DFT results

* otherwise H-covered Ge(001) with a (2×1) reconstruction, reaction P(SiH3)3(g) → P(SiH3)2* + SiH3* (dissociative adsorption) at the two atoms of one dimer (bare Ge and bare Ge), cell cross-section 2.56 nm² parallel to the surface: transition-state theory on RPBE//r²SCAN+rVV10 (remark: r2SCAN+rVV10 missed its lab check on barriers) log₁₀ of the rate of crossing the barrier from the gas, per free site, in s⁻¹, at p = 1 Torr and T = 300 °C -3.7, log₁₀ of the rate of crossing the barrier from the gas, per free site, in s⁻¹, at p = 1 Torr and T = 400 °C -3.2, log₁₀ of the rate of crossing the barrier from the gas, per free site, in s⁻¹, at p = 1 Torr and T = 500 °C -2.7
* hydroxylated monoclinic ZrO2(-111) surface bearing 4.5 bridging OH per nm², reaction O-Zr(NEt2)3* + H2O → O-Zr(NEt2)2(OH)* + HNEt2 (co-reactant's ligand exchange; following O-H* + Zr(NEt2)4 → O-Zr(NEt2)3* + HNEt2; the grafted Zr is bonded to two O of the surface), calculated in a cell of 1.33 square nanometers: transition-state theory on RPBE//r²SCAN+rVV10 (remark: r2SCAN+rVV10 missed its lab check on barriers; the barrier may be largely the molecule's release from another site) base-10 logarithm of the forward reaction rate (s⁻¹ per vacant site) for the gaseous reactant at 1 Torr and 300 °C -3.1, base-10 logarithm of the forward reaction rate (s⁻¹ per vacant site) for the gaseous reactant at 1 Torr and 400 °C -2.3, log10 of the first-order rate constant in s⁻¹ for barrier crossing from the adsorbed state at 100 °C -0.6, log10 of the first-order rate constant in s⁻¹ for barrier crossing from the adsorbed state at 200 °C 2.3, log10 of the first-order rate constant in s⁻¹ for barrier crossing from the adsorbed state at 300 °C 4.1, log10 of the first-order rate constant in s⁻¹ for barrier crossing from the adsorbed state at 400 °C 5.5
* AlN(10-10) clean surface, reaction GeH4(g) → GeH3* + H* (dissociative adsorption; GeH3 goes to the Al atom and H to the N atom) at two top atoms that face each other across a trough (bare Al and bare N), cell cross-section 1.23 nm² parallel to the surface: transition-state theory on r²SCAN+rVV10 (remark: this method missed its lab check on barriers) log₁₀ of the rate of crossing the barrier from the gas, per free site, in s⁻¹, at p = 1 Torr and T = 1100 °C 4.0, log₁₀ of the rate of crossing the barrier from the gas, per free site, in s⁻¹, at p = 1 Torr and T = 1350 °C 4.0, log₁₀ of the rate of crossing the barrier from the gas, per free site, in s⁻¹, at p = 1 Torr and T = 1600 °C 4.0, log₁₀ of the first-order rate constant for reaction from the adsorbed state, in s⁻¹, at 1100 °C 11.5, log₁₀ of the first-order rate constant for reaction from the adsorbed state, in s⁻¹, at 1350 °C 11.6, log₁₀ of the first-order rate constant for reaction from the adsorbed state, in s⁻¹, at 1600 °C 11.8
* β-Si3N4(0001) with 6.0 NH2 and 6.0 NH per nm², reaction N-SiH2Me* + NH3 → N-SiHMe(NH2)* + H2 (co-reactant's ligand exchange; following N-H* + SiH3Me → N-SiH2Me* + H2; the grafted Si is bonded to one NH of the surface), 1.50 nm² cell: transition-state theory on r²SCAN+rVV10 (remark: this method missed its lab check on barriers) base-10 logarithm of the forward reaction rate (s⁻¹ per vacant site) for the gaseous reactant at 1 Torr and 100 °C -15.8, base-10 logarithm of the forward reaction rate (s⁻¹ per vacant site) for the gaseous reactant at 1 Torr and 200 °C -12.2, base-10 logarithm of the forward reaction rate (s⁻¹ per vacant site) for the gaseous reactant at 1 Torr and 300 °C -9.8, base-10 logarithm of the forward reaction rate (s⁻¹ per vacant site) for the gaseous reactant at 1 Torr and 400 °C -8.1, log10 of the first-order rate constant in s⁻¹ for barrier crossing from the adsorbed state at 100 °C -9.0, log10 of the first-order rate constant in s⁻¹ for barrier crossing from the adsorbed state at 200 °C -4.7
* H-terminated Si(100)-(2×1) (one H per dimer atom), etch step Br2(g) → Br (on a further Si) + Br (on a further Si), with the surface's Si-Si parted, and Si-H formed (the first reaction of Br2 near the Si-Si back bond of (*Si)SiBr3; once the site has reacted with 2 HBr), computational cell spanning 1.18 nm² in the surface plane: transition-state theory on RPBE//r²SCAN+rVV10 (remark: r2SCAN+rVV10 missed its lab check on barriers; another bond may react more easily) base-10 logarithm of the reaction rate in s⁻¹ per unoccupied site, starting from the gaseous reactant at 1 Torr and 25 °C -28.1, base-10 logarithm of the reaction rate in s⁻¹ per unoccupied site, starting from the gaseous reactant at 1 Torr and 250 °C -15.4, base-10 logarithm of the reaction rate in s⁻¹ per unoccupied site, starting from the gaseous reactant at 1 Torr and 600 °C -8.6
* clean (111)A surface of GaAs with 2×2 reconstruction, reaction Ga(CH3)3(g) → Ga(CH3)2* + CH3* (dissociative adsorption; Ga(CH3)2 goes to the As atom and CH3 to the Ga atom) at two bonded surface atoms (bare Ga and bare As), cell cross-section 1.66 nm² parallel to the surface: transition-state theory on ωB97M-V//r²SCAN+rVV10 (remark: r2SCAN+rVV10 missed its lab check on barriers) log₁₀ of the rate of crossing the barrier from the gas, per free site, in s⁻¹, at p = 1 Torr and T = 400 °C 2.5, log₁₀ of the rate of crossing the barrier from the gas, per free site, in s⁻¹, at p = 1 Torr and T = 550 °C 1.9, log₁₀ of the rate of crossing the barrier from the gas, per free site, in s⁻¹, at p = 1 Torr and T = 700 °C 1.5, log₁₀ of the first-order rate constant for reaction from the adsorbed state, in s⁻¹, at 400 °C 10.0, log₁₀ of the first-order rate constant for reaction from the adsorbed state, in s⁻¹, at 550 °C 10.2, log₁₀ of the first-order rate constant for reaction from the adsorbed state, in s⁻¹, at 700 °C 10.4
* bare InAs(110), reaction H2 → H* + H* (dissociative adsorption), 1.57 nm² cell: transition-state theory on HSE06-D3(BJ)//r²SCAN+rVV10 (remark: r2SCAN+rVV10 missed its lab check on barriers) log₁₀ of the rate of crossing the barrier from the gas, per free site, in s⁻¹, at p = 1 Torr and T = 100 °C -14.8, log₁₀ of the rate of crossing the barrier from the gas, per free site, in s⁻¹, at p = 1 Torr and T = 200 °C -10.8, log₁₀ of the rate of crossing the barrier from the gas, per free site, in s⁻¹, at p = 1 Torr and T = 300 °C -8.2, log₁₀ of the rate of crossing the barrier from the gas, per free site, in s⁻¹, at p = 1 Torr and T = 400 °C -6.3
* α-cristobalite SiO2(101) slab with a surface concentration of 4.9 F atoms per nm², ligand transfer F* + Htfac → tfac* + HF (tfac = trifluoroacetylacetonate), which hands tfac to a top Si atom (originally bonded to 3 O and 1 F), simulation cell with a 1.63 nm² cross-section parallel to the surface: transition-state theory on rev-vdW-DF2//r²SCAN+rVV10 (remark: r2SCAN+rVV10 missed its lab check on barriers; the products lie above the transition state) log10 of the rate per vacant site in s⁻¹ for barrier crossing from the gas phase, 1 Torr and 150 °C -10.9, log10 of the rate per vacant site in s⁻¹ for barrier crossing from the gas phase, 1 Torr and 250 °C -9.0, log10 of the rate per vacant site in s⁻¹ for barrier crossing from the gas phase, 1 Torr and 350 °C -7.6, log10 of the first-order rate constant in s⁻¹ for reaction of the adsorbed reactant at 150 °C -3.1, log10 of the first-order rate constant in s⁻¹ for reaction of the adsorbed reactant at 250 °C -0.3, log10 of the first-order rate constant in s⁻¹ for reaction of the adsorbed reactant at 350 °C 1.6
* otherwise H-covered Ge(001)-2×1, reaction Si3H8(g) → Si2H5* + SiH3* (dissociative adsorption; Si2H5 goes to the Ge atom and SiH3 to the Sn atom) at neighbouring atoms of two dimers in one row (bare Ge and bare Sn), 2.56 nm² cell: transition-state theory on r²SCAN+rVV10 (remark: this method missed its lab check on barriers; a lower path may exist) log₁₀ of the rate of crossing the barrier from the gas, per free site, in s⁻¹, at p = 1 Torr and T = 300 °C 0.6, log₁₀ of the rate of crossing the barrier from the gas, per free site, in s⁻¹, at p = 1 Torr and T = 400 °C 0.5, log₁₀ of the rate of crossing the barrier from the gas, per free site, in s⁻¹, at p = 1 Torr and T = 500 °C 0.4, log₁₀ of the first-order rate constant for reaction from the adsorbed state, in s⁻¹, at 300 °C 7.9, log₁₀ of the first-order rate constant for reaction from the adsorbed state, in s⁻¹, at 400 °C 8.4, log₁₀ of the first-order rate constant for reaction from the adsorbed state, in s⁻¹, at 500 °C 8.9
* 4H-SiC(0001), with one H on each top Si atom, reaction Si-H* + WF6 → Si-WF5* + HF (ligand exchange on a hydrogen-ended surface), 0.98 nm² cell: transition-state theory on RPBE//r²SCAN+rVV10 (remark: not checked against measurements; a lower path may exist; on the hexagonally stacked one of this polytype's two terraces) base-10 logarithm of the forward reaction rate (s⁻¹ per vacant site) for the gaseous reactant at 1 Torr and 100 °C -48.3, base-10 logarithm of the forward reaction rate (s⁻¹ per vacant site) for the gaseous reactant at 1 Torr and 200 °C -37.7, base-10 logarithm of the forward reaction rate (s⁻¹ per vacant site) for the gaseous reactant at 1 Torr and 300 °C -30.7, base-10 logarithm of the forward reaction rate (s⁻¹ per vacant site) for the gaseous reactant at 1 Torr and 400 °C -25.8
* hydroxylated Al2O3(0001) of the α phase, with 15.3 bridging OH groups per nm², reaction O-H* + SiBr4 → O-SiBr3* + HBr (first ligand exchange), calculated in a cell of 1.37 square nanometers: transition-state theory on r²SCAN+rVV10 (remark: this method missed its lab check on barriers) base-10 logarithm of the forward reaction rate (s⁻¹ per vacant site) for the gaseous reactant at 1 Torr and 100 °C -6.5, base-10 logarithm of the forward reaction rate (s⁻¹ per vacant site) for the gaseous reactant at 1 Torr and 200 °C -5.0, base-10 logarithm of the forward reaction rate (s⁻¹ per vacant site) for the gaseous reactant at 1 Torr and 300 °C -3.9, base-10 logarithm of the forward reaction rate (s⁻¹ per vacant site) for the gaseous reactant at 1 Torr and 400 °C -3.1, log10 of the first-order rate constant in s⁻¹ for barrier crossing from the adsorbed state at 100 °C -0.8, log10 of the first-order rate constant in s⁻¹ for barrier crossing from the adsorbed state at 200 °C 2.0
* clean GaN(0001)-(2×2) with Ga adatoms, reaction AsH3(g) → AsH2* + H* (dissociative adsorption; AsH2 goes to the Ga rest atom and H to the Ga adatom) at an adatom and the nearest rest atom (bare Ga and bare Ga), cell cross-section 1.05 nm² parallel to the surface: transition-state theory on r²SCAN+rVV10 (remark: this method missed its lab check on barriers) log₁₀ of the rate of crossing the barrier from the gas, per free site, in s⁻¹, at p = 1 Torr and T = 900 °C 4.5, log₁₀ of the rate of crossing the barrier from the gas, per free site, in s⁻¹, at p = 1 Torr and T = 1100 °C 4.3, log₁₀ of the first-order rate constant for reaction from the adsorbed state, in s⁻¹, at 700 °C 10.4, log₁₀ of the first-order rate constant for reaction from the adsorbed state, in s⁻¹, at 900 °C 10.8, log₁₀ of the first-order rate constant for reaction from the adsorbed state, in s⁻¹, at 1100 °C 11.1
* bare bixbyite Y2O3(111) slab, etch step CH3F(g) → CH3 (on 1 O) + F (on 3 Y) (CH3F breaking its C-F bond), computational cell spanning 1.94 nm² in the surface plane: transition-state theory on rev-vdW-DF2//r²SCAN+rVV10 (remark: not checked against measurements) base-10 logarithm of the reaction rate in s⁻¹ per unoccupied site, starting from the gaseous reactant at 1 Torr and 250 °C -4.0, base-10 logarithm of the reaction rate in s⁻¹ per unoccupied site, starting from the gaseous reactant at 1 Torr and 600 °C -1.1, base-10 logarithm of the first-order rate constant in s⁻¹ for reaction of the adsorbed reactant at 25 °C -9.7, base-10 logarithm of the first-order rate constant in s⁻¹ for reaction of the adsorbed reactant at 250 °C -0.3, base-10 logarithm of the first-order rate constant in s⁻¹ for reaction of the adsorbed reactant at 600 °C 4.8
* diamond (111) (H-terminated apart from the reacting site), reaction NH3(g) → NH2* + H* (dissociative adsorption) at two neighbouring top atoms (bare C and bare C), cell cross-section 0.88 nm² parallel to the surface: transition-state theory on HSE06-D3(BJ)//r²SCAN+rVV10 (remark: r2SCAN+rVV10 missed its lab check on barriers; a spin crossing wasn't calculated; a structure isn't fully relaxed; its electronic state is in doubt) log₁₀ of the rate of crossing the barrier from the gas, per free site, in s⁻¹, at p = 1 Torr and T = 700 °C 1.8, log₁₀ of the rate of crossing the barrier from the gas, per free site, in s⁻¹, at p = 1 Torr and T = 900 °C 2.2, log₁₀ of the rate of crossing the barrier from the gas, per free site, in s⁻¹, at p = 1 Torr and T = 1100 °C 2.5
* Si0.5Ge0.5(100)(2×1) with two Cl per dimer (one on each atom), etch step Cl2(g) → Cl (held as an anion, near the surface but with no covalent bond to it) + Cl (on a further Ge and a further Si), with the surface's Ge-Si parted (the first reaction of Cl2 near the Si-Ge back bond of (*Ge)2(*GeCl)SiCl), near the site: one Ge that starts bonded to Si at 2.38, Ge at 2.44, Ge at 2.44 and Ge at 2.45 Å, 1.22 nm² cell: transition-state theory on r²SCAN+rVV10 (remark: this method missed its lab check on barriers; another bond may react more easily; one random arrangement of the alloy) base-10 logarithm of the reaction rate in s⁻¹ per unoccupied site, starting from the gaseous reactant at 1 Torr and 25 °C -4.0, base-10 logarithm of the reaction rate in s⁻¹ per unoccupied site, starting from the gaseous reactant at 1 Torr and 250 °C -1.3, base-10 logarithm of the reaction rate in s⁻¹ per unoccupied site, starting from the gaseous reactant at 1 Torr and 600 °C 0.3, base-10 logarithm of the first-order rate constant in s⁻¹ for reaction of the adsorbed reactant at 25 °C 2.5, base-10 logarithm of the first-order rate constant in s⁻¹ for reaction of the adsorbed reactant at 250 °C 6.4
* amorphous HfF4, ligand transfer F* + BBr3 → Br* + BFBr2, which hands Br to a top Hf atom (originally bonded to 6 F), 1.39 nm² cell: transition-state theory on RPBE//r²SCAN+rVV10 (remark: r2SCAN+rVV10 missed its lab check on barriers; one site of one small amorphous model) log10 of the rate per vacant site in s⁻¹ for barrier crossing from the gas phase, 1 Torr and 150 °C -8.1, log10 of the rate per vacant site in s⁻¹ for barrier crossing from the gas phase, 1 Torr and 250 °C -6.5, log10 of the rate per vacant site in s⁻¹ for barrier crossing from the gas phase, 1 Torr and 350 °C -5.4
* bare zinc-blende ZnS(110), etch step SOCl2(g) → Cl (on 1 Zn) + SOCl (on 1 S) (SOCl2 breaking its S-Cl bond), 1.22 nm² cell: transition-state theory on r²SCAN+rVV10 (remark: not checked against measurements; the saddle may be that of another motion) log10 of the rate per vacant site in s⁻¹ for barrier crossing from the gas phase, 1 Torr and 250 °C 4.6, log10 of the rate per vacant site in s⁻¹ for barrier crossing from the gas phase, 1 Torr and 600 °C 3.3, log10 of the first-order rate constant in s⁻¹ for reaction of the adsorbed reactant at 25 °C 7.6, log10 of the first-order rate constant in s⁻¹ for reaction of the adsorbed reactant at 250 °C 9.9, log10 of the first-order rate constant in s⁻¹ for reaction of the adsorbed reactant at 600 °C 11.1
* bare monoclinic WO3(001), reaction MeOH → OMe* + H* (dissociative adsorption), cell cross-section 1.08 nm² parallel to the surface: transition-state theory on rev-vdW-DF2//r²SCAN+rVV10 (remark: r2SCAN+rVV10 missed its lab check on barriers; the saddle may be that of another motion) log₁₀ of the rate of crossing the barrier from the gas, per free site, in s⁻¹, at p = 1 Torr and T = 200 °C 0.7, log₁₀ of the rate of crossing the barrier from the gas, per free site, in s⁻¹, at p = 1 Torr and T = 300 °C 0.8, log₁₀ of the rate of crossing the barrier from the gas, per free site, in s⁻¹, at p = 1 Torr and T = 400 °C 0.8, log₁₀ of the first-order rate constant for reaction from the adsorbed state, in s⁻¹, at 100 °C -2.2, log₁₀ of the first-order rate constant for reaction from the adsorbed state, in s⁻¹, at 200 °C 1.0, log₁₀ of the first-order rate constant for reaction from the adsorbed state, in s⁻¹, at 300 °C 3.1
* bare InP(110) surface, etch step CH2F2(g) → CH2F (on 1 P) + F (on 1 In) (CH2F2 breaking its C-F bond), simulation cell with a 1.47 nm² cross-section parallel to the surface: transition-state theory on r²SCAN+rVV10 (remark: not checked against measurements) log10 of the rate per vacant site in s⁻¹ for barrier crossing from the gas phase, 1 Torr and 25 °C -6.2, log10 of the rate per vacant site in s⁻¹ for barrier crossing from the gas phase, 1 Torr and 250 °C -2.8, log10 of the rate per vacant site in s⁻¹ for barrier crossing from the gas phase, 1 Torr and 600 °C -0.8, log10 of the first-order rate constant in s⁻¹ for reaction of the adsorbed reactant at 25 °C -2.2, log10 of the first-order rate constant in s⁻¹ for reaction of the adsorbed reactant at 250 °C 3.8, log10 of the first-order rate constant in s⁻¹ for reaction of the adsorbed reactant at 600 °C 7.0
* bare monoclinic HfO2(001), etch step CH2F2(g) → CH2F (on 1 Hf and 1 O) + F (on 2 Hf), with the surface's Hf-O parted (CH2F2 breaking its C-F bond), 1.06 nm² cell: transition-state theory on r²SCAN+rVV10 (remark: not checked against measurements; the surface is metastable, as it has a lower form) log10 of the rate per vacant site in s⁻¹ for barrier crossing from the gas phase, 1 Torr and 250 °C -0.7, log10 of the rate per vacant site in s⁻¹ for barrier crossing from the gas phase, 1 Torr and 600 °C 0.4, log10 of the first-order rate constant in s⁻¹ for reaction of the adsorbed reactant at 25 °C -4.1, log10 of the first-order rate constant in s⁻¹ for reaction of the adsorbed reactant at 250 °C 2.9, log10 of the first-order rate constant in s⁻¹ for reaction of the adsorbed reactant at 600 °C 6.7
* bare GeO2 rutile (110), etch step COF2(g) → COF (on 1 O) + F (on 1 Ge) (COF2 breaking its C-F bond), computational cell spanning 1.07 nm² in the surface plane: transition-state theory on rev-vdW-DF2//r²SCAN+rVV10 (remark: not checked against measurements; sensitive to the slab's thickness) base-10 logarithm of the reaction rate in s⁻¹ per unoccupied site, starting from the gaseous reactant at 1 Torr and 25 °C 0.2, base-10 logarithm of the reaction rate in s⁻¹ per unoccupied site, starting from the gaseous reactant at 1 Torr and 250 °C 0.4, base-10 logarithm of the reaction rate in s⁻¹ per unoccupied site, starting from the gaseous reactant at 1 Torr and 600 °C 0.8, base-10 logarithm of the first-order rate constant in s⁻¹ for reaction of the adsorbed reactant at 25 °C 2.7, base-10 logarithm of the first-order rate constant in s⁻¹ for reaction of the adsorbed reactant at 250 °C 6.9, base-10 logarithm of the first-order rate constant in s⁻¹ for reaction of the adsorbed reactant at 600 °C 9.1
* hydroxylated bixbyite In2O3(111), with 3.4 bridging OH per nm², reaction O-InMe2* + O3 → O-InMe(CH2-OOOH)* (oxidant's insertion; following O-H* + InMe3 → O-InMe2* + CH4; the grafted In is bonded to one O and one OH of the surface), 1.78 nm² cell: transition-state theory on rev-vdW-DF2//r²SCAN+rVV10 (remark: not checked against measurements; a higher saddle may lie on the way; a lower path may exist; one determinant describes ozone poorly) log₁₀ of the rate of crossing the barrier from the gas, per free site, in s⁻¹, at p = 1 Torr and T = 100 °C -1.4, log₁₀ of the rate of crossing the barrier from the gas, per free site, in s⁻¹, at p = 1 Torr and T = 200 °C -0.8, log₁₀ of the rate of crossing the barrier from the gas, per free site, in s⁻¹, at p = 1 Torr and T = 300 °C -0.4, log₁₀ of the rate of crossing the barrier from the gas, per free site, in s⁻¹, at p = 1 Torr and T = 400 °C 0.0, log₁₀ of the first-order rate constant for reaction from the adsorbed state, in s⁻¹, at 100 °C 4.9, log₁₀ of the first-order rate constant for reaction from the adsorbed state, in s⁻¹, at 200 °C 6.8